DFT results

formula	space group	case	method	Seebeck coefficient at 300 K (doping 1e+18 per cm³) [μV/K]	Seebeck coefficient at 300 K (doping 1e+19 per cm³) [μV/K]	Seebeck coefficient at 300 K (doping 1e+20 per cm³) [μV/K]	Seebeck coefficient at 300 K (doping 1e+21 per cm³) [μV/K]
KYGeS₄	P2₁	conduction-band electrons	r2SCAN + spin-orbit coupling	-621	-424	-233	-66